{"formula": "zinc-blende CdTe", "sg": "F-43m", "case": "Bi on Cd's site, in the growth that favours it most, with chemical potentials relative to the elements of 0 eV for Bi and -0.59 eV for Cd", "xc": "r²SCAN+rVV10 with HSE06 band edges + a polaron self-interaction correction", "remark": "not checked against measurements", "ΔE_f(q = 0) with the Fermi energy at the VBM [eV]": 1.41}
{"formula": "gas-phase reaction TaMe5 + HF → TaMe4F + CH4", "xc": "transition-state theory on PBE0-D3(BJ)", "remark": "not checked against measurements; the reactants first form a complex; the barrier from the reactants' complex may be much higher", "log10 of the rate per molecule in s⁻¹ at a co-reactant partial pressure of 100 Pa and 200 °C": 3.0, "log10 of the rate per molecule in s⁻¹ at a co-reactant partial pressure of 100 Pa and 300 °C": 2.9, "log10 of the rate per molecule in s⁻¹ at a co-reactant partial pressure of 100 Pa and 400 °C": 2.8}
{"formula": "non-crystalline In-Zn oxide of metal composition In:Zn = 1:2", "case": "O atom (bonded to 5 Zn; 2.59 Å from the defect) at interstitial H (charge -1; as H on metal; nearest metals Zn at 1.6 Å, In at 1.8 Å, Zn at 2.4 Å, Zn at 2.9 Å and Zn at 3.1 Å)", "xc": "r2SCAN", "remark": "not checked against measurements; a learned potential made the glass; usually not the lowest form at this charge; without the cell's charged background, about 0.2 eV higher per unit of positive charge; with the core hole its sign may differ", "O 1s binding energy shift without final-state effects, relative to the O average in the defect-free film [eV]": 0.26, "initial-state contribution to the O 1s binding energy shift, referenced to the same atom with no defect present [eV]": -0.30}
{"formula": "AlN(0001) slab with a mixed top termination of 75% Al–NH2 and 25% Al–NH3", "case": "Al atom (bonded to 3 C, and to N of the surface) of intact adsorbed AlEt3, at a coverage of 1.00/nm²", "xc": "r²SCAN ΔSCF on r²SCAN+rVV10 geometries", "remark": "its lab check passed, but had no case like this; the slab has an unscreened polarization field; the slab's own field lowers the top's lines by roughly 0.55 eV against the substrate's", "Al 2p3/2 relative binding energy (substrate line set to zero) [eV]": -1.32, "initial-state contribution to the Al 2p3/2 core-level shift relative to the substrate peak [eV]": -1.60}
{"formula": "(101) face of α-cristobalite (SiO2) bearing 4.9 single silanols (≡Si–OH) per square nanometre", "case": "reaction O-H* + BCl3 + NMe3 → O-BCl2* + NMe3·HCl (first ligand exchange), 1.63 nm² supercell", "xc": "HSE06-D3(BJ)//r²SCAN+rVV10 with a ωB97M-V cluster correction", "remark": "not checked against measurements; other bonds change too", "reaction energy with reactants and products at infinite separation [eV]": -1.33, "E(adsorbed products before desorption) − E(separated reactants) [eV]": -2.71, "ΔE for desorption of the volatile product [eV]": 1.38}
{"formula": "the gas-phase dissociation Co(CO)2(NO)(py) → Co(CO)2(py) + NO", "case": "py: pyridine", "xc": "r²SCAN-D4//ωB97X-D3(BJ)", "remark": "not checked against measurements", "BDE(0 K) [eV]": 2.51}
{"formula": "inward migration of fluorine at the Al/Ru-terminated (110) surface of RuAl", "case": "5.3 fluorine adatoms per square nanometer (4 per cell), all left on the surface but the most weakly bound, which moves from its best surface site to its best buried site no deeper than 2.15 Å", "xc": "rev-vdW-DF2 + harmonic transition-state theory", "remark": "not checked against measurements", "log10 k (k in s⁻¹) at 200 °C": -30.4, "log10 k (k in s⁻¹) at 300 °C": -23.0, "log10 k (k in s⁻¹) at 400 °C": -17.8}
{"formula": "amorphous multicomponent oxide with In, Ga and Zn cations in a mole ratio of 3:2:1", "case": "O atom (bonded to 2 Ga and 1 Zn; 3.06 Å from the defect) at an O vacancy (charge +2; the missing O was bonded to 2 In, 1 Ga and 1 Zn; nearest metals In at 2.5 Å, Zn at 2.5 Å, In at 2.6 Å, Ga at 3.1 Å and Ga at 3.1 Å)", "xc": "r2SCAN", "remark": "not checked against measurements; a learned potential made the glass; without the cell's charged background, about 0.2 eV higher per unit of positive charge; with the core hole its sign may differ", "O 1s binding energy shift without final-state effects, relative to the O average in the defect-free film [eV]": -0.67, "initial-state contribution to the O 1s binding energy shift, referenced to the same atom with no defect present [eV]": -0.14}
{"formula": "HfZrO4", "sg": "Pc", "case": "N-Y pair (NO–YHf), polar o-phase, alternating Hf/Zr (001) layers, q = +2, 3-coordinate O site, defect point group C1", "xc": "PBEsol at r²SCAN's lattice", "mean N–O distance (defect N to 2 O neighbours) [angstrom]": 1.456}
{"formula": "amorphous In-Ga oxide (In:Ga = 1:1)", "case": "O atom (bonded to 3 In and 1 Ga; 3.22 Å from the defect) at an O vacancy (charge +2; the missing O was bonded to 3 In and 1 Ga; nearest metals In at 2.1 Å, Ga at 2.2 Å, In at 2.3 Å, In at 2.6 Å and Ga at 3.4 Å)", "xc": "r2SCAN", "remark": "such values missed their lab check; a learned potential made the glass", "oxygen-17 quadrupolar coupling C_Q [MHz]": 4.12, "η (EFG)": 0.35}
{"formula": "SiH2Cl2 adsorbed on the hydroxylated (1-102) surface of α-Al2O3 carrying 4.1 terminal and 4.1 bridging OH per nm²", "case": "undissociated, 0.82 molecules/nm²", "xc": "RPBE-D3//r²SCAN+rVV10", "remark": "not checked against measurements; at best metastable, as a reacted form is lower in r2SCAN+rVV10", "adsorption energy E_ads (negative = exothermic) [eV]": -1.21}
{"formula": "beta-Ga2O3", "sg": "C2/m", "case": "In-Ti pair (InGa–TiGa), q = +1, 6-fold coordinated Ga site, host Ga–O bond lengths 1.94–2.07 Å", "xc": "r2SCAN", "remark": "such values missed their lab check", "initial-state shift in O 1s core-electron binding energy (ΔCEBE) from its perfect-crystal value, for a single atom 1.3 Å from the defect center [eV]": 0.95, "initial-state shift in O 1s core-electron binding energy (ΔCEBE) from its perfect-crystal value, for a single atom 1.5 Å from the defect center [eV]": 0.44, "initial-state shift in O 1s core-electron binding energy (ΔCEBE) from its perfect-crystal value, for a single atom 2.4 Å from the defect center [eV]": 0.83, "initial-state shift in O 1s core-electron binding energy (ΔCEBE) from its perfect-crystal value, for a single atom 2.5 Å from the defect center [eV]": 0.44, "O 1s binding energy shift from the defect-free crystal in the initial-state approximation, for one atom 2.6 Å from the defect centre (lower value of 2 site types at this distance) [eV]": 0.26, "initial-state O 1s core-level binding energy shift relative to the pristine crystal for an atom 2.6 Å from the defect center (higher value of 2 inequivalent site types at that distance) [eV]": 0.33}
{"formula": "bare monoclinic ZrO2(-111) substrate", "case": "ordered monolayer of the thiol C11H24OS (R-SH → RS* + H*, R = 11-hydroxyundecyl, H* on a surface anion), molecular coverage 2.25 nm⁻², 1 per periodic cell", "xc": "rev-vdW-DF2", "remark": "this kind of calculation missed its lab check", "SAM thickness (uncoated surface's top atom to molecules' top atom, H atoms excluded) [angstrom]": 7.0}
{"formula": "Si–N bond-breaking reaction of Si(OH)3-NHSi(OH)3 (a cluster representing silicon nitride) with F⁻ and NH4⁺ in water", "case": "associative mechanism, 3 additional explicit waters, preformed etchant complex at 1 mol/L", "xc": "r²SCAN-D4/SMD//B3LYP-D4", "remark": "this method missed its lab check", "free energy of the product complex with respect to the isolated reactants at 25 °C [kJ/mol]": -35.0}
{"formula": "rearranged fluorinated wurtzite ZnO(10-10) with surface F, after 4.5 O/nm² are each replaced by 2 F", "case": "reaction O(surface) + 2 HF(g) → 2 F(surface) + H2O(g), 1.34 nm² surface cell", "xc": "rev-vdW-DF2//r²SCAN+rVV10", "remark": "not checked against measurements; a rebuilt layer, which a real surface needn't reach", "mean energy of reaction for building up this coverage from zero [eV]": -0.83}
{"formula": "a (111) superlattice of perovskite BaTiO3 and CaTiO3", "case": "2 and 2 cation planes in turn, stress-free, space group R3, pseudocubic axes a ≤ b ≤ c", "xc": "PBEsol on r²SCAN+rVV10 geometries", "remark": "this method missed its lab check", "ε_∞ along a": 6.05, "b-axis optical permittivity": 6.05, "optical dielectric constant along the c axis": 6.05}
{"formula": "amorphous In-Ga-Zn oxide (In:Ga:Zn = 1:3:2)", "case": "Ga atom (neighbours O at 1.89, 1.95, 2.01 and 2.14 Å; H at 1.58 Å; nearest metal Ga at 2.81 Å; 1.58 Å from the defect) at an O vacancy with one H 3.6 Å away (charge -1; as H on metal; the missing O was bonded to 1 Ga and 3 Zn; the metals nearest to the vacant site are Zn at 1.2 Å, Ga at 1.6 Å, Zn at 2.4 Å, Ga at 3.0 Å and Ga at 3.5 Å)", "xc": "HSE06 on r²SCAN geometries", "remark": "such values missed their lab check; a learned potential made the glass; metals trap two of the electrons, and in HSE06 such forms are almost never as stable as charge +1", "⁷¹Ga quadrupole coupling constant (C_Q) [MHz]": -19.3, "η (EFG)": 0.38}
{"formula": "Mn substitutionals on Ti sites at the (113) TB in C54 TiSi2", "case": "1.4 solute atoms per nm², with a the shortest axis and c the longest", "xc": "r²SCAN + Landauer transport", "remark": "this method missed its lab check on pure metals' clean boundaries; what a magnetic solute adds depends strongly on the functional; the functionals differ on the solute's moment; may not be converged", "spin-up specific resistance [fΩ m²]": 3.79, "AR_↓ [fΩ m²]": 3.55}
{"formula": "adsorbed Sn monomer at a type-B step (triangular microfacet) on Ir(111)", "xc": "transition-state theory on PBEsol with r²SCAN+rVV10's prefactor", "remark": "the same calculation in r2SCAN+rVV10 missed its lab check on barriers", "rate constant k(25 °C) per path for hops along the step's lower edge [s⁻¹]": 16000, "rate constant k(100 °C) per path for hops along the step's lower edge [s⁻¹]": 660000, "rate constant k(250 °C) per path for hops along the step's lower edge [s⁻¹]": 4.4e+07, "rate constant k(400 °C) per path for hops along the step's lower edge [s⁻¹]": 4.6e+08}
{"formula": "amorphous Ga-Zn oxide (Ga:Zn = 2:1)", "case": "O atom (bonded to 1 Ga and 2 Zn; 3.45 Å from the defect) at an O vacancy (charge +2; the missing O was bonded to 2 Ga and 2 Zn; nearest metals Ga at 2.1 Å, Ga at 2.3 Å, Zn at 2.4 Å, Zn at 2.7 Å and Ga at 3.6 Å)", "xc": "LAK on r²SCAN geometries", "remark": "such values missed their lab check; a learned potential made the glass", "oxygen-17 quadrupolar coupling C_Q [MHz]": 4.68}
{"formula": "Mg3 cluster adsorbed on clean GaAs(110)", "case": "minimum-energy configuration found, non-reacted with the surface", "xc": "r²SCAN+rVV10", "remark": "this method missed its lab check; may include a change of the surface itself; the flat form isn't level", "cluster binding energy per atom vs. separated adatoms on the surface (positive = bound) [eV]": 0.01, "energy required to detach a single atom from the cluster onto the bare surface as an isolated adatom [eV]": 0.36, "ΔE per atom relative to bulk metal [eV]": 0.18, "energy released per atom on forming the adsorbed cluster from free gas-phase atoms (positive if exothermic) [eV]": 1.64}
{"formula": "intermediate formed when TiBr4 undergoes gas-phase ligand exchange with Ga(CH3)3 to yield Ti(CH3)Br3 and Ga(CH3)2Br", "case": "singlet state, old and new bonds both present", "xc": "r²SCAN-D4//ωB97X-D3(BJ)", "remark": "not checked against measurements", "enthalpy relative to the separated reactants at 298 K [kJ/mol]": 4.9}
{"formula": "hydroxylated monoclinic HfO2(-111), with 2.3 terminal OH and 2.3 bridging OH per nm²", "case": "F atom (bonded to C, and to Hf of the surface) of intact adsorbed CH3F, coverage 0.76 per nm²", "xc": "PBEsol ΔSCF on r²SCAN+rVV10 geometries", "remark": "not checked against measurements", "ΔBE(F 1s) vs. F bonded to C in CH3F(g) [eV]": -0.45}
{"formula": "wurtzite GaN", "sg": "P6_3mc", "case": "S-vacancy pair (SN–VGa), overall spin moment 2 μB when the defect charge is 0, 1 μB when it is -1", "xc": "DD-r²SCAN + one-dimensional multiphonon theory with HSE06 coupling", "remark": "from an extrapolated curve; such values missed their lab check badly, and real capture can be far faster", "σ_n(T = 300 K) for direct multiphonon capture of an electron at a defect of charge 0 [cm²]": 3.5e-21}